Computed values

Task: estimate the transition-state theory on r2SCAN+rVV10 result for the reaction MoOCl3* + H2 → MoHOCl2* + HCl on amorphous SiO2 with 4.1 OH per square nanometre, following O-H* + MoOCl4 → O-MoOCl3* + HCl (cell footprint 1.45 nm², gas pressure set to 10 Pa) (remark: not checked against measurements; one patch of a glass that a learned potential made; the slab has a lower form).
Answer: log10 of the rate constant of desorption of the gaseous product in s⁻¹ (250 °C) 11.8 and log10 of the reaction probability per collision (250 °C) -15.0